1. amorphous InGaZnO4 with a low mass density of 4.75 g cm⁻³, In atom (bonded to 4 O at 2.03 to 2.25 Å), defect-free quenched configuration #3: HSE06 on r2SCAN geometries (remark: such values missed their lab check, which had only other elements; a learned potential made the glass) ¹¹⁵In NMR quadrupolar coupling parameter C_Q 408 MHz